Q: What does r2SCAN give for trigonal MnAl9Si2 (P-3m1)?
A: The largest site-resolved magnetic moment is 2.85 μB, the magnetic polarization J is 0.00 T, the absolute DOS spin polarization at E_F is 0.00 % and the energetic preference for ferromagnetism over the lowest-lying alternative ordering is -7 meV per magnetic atom.

Task: estimate the r2SCAN+rVV10 result for orthorhombic Pb3O2 (Pbcm).
Answer: heat of formation -1.00 eV/atom